Simulation summary

a-Si4O5N2, reaction Si-N + H2O → Si-OH + H-N of one molecule with one Si-N bond, at one 1.84 Å bond picked for a low transition state and for a low product, with the attacked Si bonded to 3 O and 1 N, and the leaving N to 3 Si at angles of 110° and 142° to the bond, with the molecule beside it, before it reacts | r2SCAN+rVV10 (remark: a learned potential made the glass) | distance from the attacked Si to the leaving N: 1.96 Å | distance from the attacked Si to the molecule's O: 1.87 Å | distance from the molecule's O to the transferred H: 0.99 Å | distance from the leaving N to the transferred H: 3.36 Å